[r2SCAN molecular dynamics] initially bare Cu(111), then modified (added O: 13.7 per nm²), recoil ejection of Cu from the surface, kick along the outward normal to the Cu atom, which has 4 Cu-Cu and 2 Cu-O bonds to the surface and lies 0.93 Å below the highest atom, 0.66 nm² cell at 0 K, one trajectory after a recoil of 7.974 eV: magnetic moment within the Cu's atomic spheres (at 97.8 fs) = 0.13 μB, magnetic moment within the Cu's atomic spheres (at 121.79 fs) = 0.22 μB, magnetic moment within the Cu's atomic spheres (at 148.79 fs) = 0.25 μB, magnetic moment within the Cu's atomic spheres (at 175.79 fs) = 0.39 μB